{"compound": "bare Ir(111) surface", "system": "surface Ir atom (bonded to 9 Ir, and to Si of the adsorbate; 0.1 Å above the adsorbate-free surface's top heavy atom) beside intact adsorbed SiH3, areal coverage of 0.98 per square nanometer", "method": "r²SCAN on r²SCAN+rVV10 geometries", "remark": "at best metastable, as a reacted form is lower", "ground-state q_Bader(Ir) [e]": -0.57, "final-state Bader charge of Ir, including the core-hole charge [e]": -0.69}
{"compound": "iridium interstitial in amorphous Hf2Si2O5N2", "system": "charge state +1, averaged over cells", "method": "DFT (r2SCAN)", "remark": "a learned potential made the glass", "Bader charge on the iridium (Ir) atom at the migration transition state [e]": 0.43, "total spin magnetic moment at the top of the migration barrier [μB]": 0.0, "first-neighbor distance of Ir at the saddle point for migration [Å]": 1.98, "strain energy of the amorphous host at the migration saddle point [eV]": 2.52}
{"compound": "Pd2Si", "space_group": "No. 189", "system": "Ir diffusion by exchange with a vacancy, Pd-site substitutional–vacancy pair, vacancy also on the Pd site", "method": "DFT (r2SCAN)", "Q_Bader(Ir), lowest-energy state [e]": -1.57, "magnetic moment of the iridium atom in the minimum-energy configuration [μB]": 0, "defect-induced volume change upon relaxation, lowest-energy state [Å3]": -6.0, "shortest Ir–Si interatomic distance in the most stable configuration [Å]": 2.33, "shortest Ir–Pd interatomic distance in the most stable configuration [Å]": 2.88}